First-principles data

Compound  Symmetry  Case  Theory  Remark  Result
hafnium zirconate (HfZrO4)  Pc  Ga-Ta pair (Ga_Hf–Ta_Hf), polar orthorhombic phase, Hf and Zr in alternate (001) planes, charge 0, atom: Ta with 7 O at 1.93 to 2.24 Å, part of the defect  HSE06 ΔSCF on r²SCAN geometries  such values missed their lab check, which had only other elements; the frozen core may make Ta's shifts 10 to 20% too large  Ta 4f core-level binding energy shift relative to substitutional Ta on the Hf site in charge state +1 -0.35 eV
2H-tungsten(IV) sulfide  -  Ta-H pair (Ta_W–H_i), 2H polytype, at the measured lattice, charge 0, atom: Ta with 1 H at 1.91 Å and 6 S at 2.42 to 2.47 Å, part of the defect  HSE06 ΔSCF on r²SCAN geometries  such values missed their lab check, which had only other elements; the frozen core may make Ta's shifts 10 to 20% too large  Ta 4f core-level binding energy shift relative to substitutional Ta on the W site in charge state -1 0.82 eV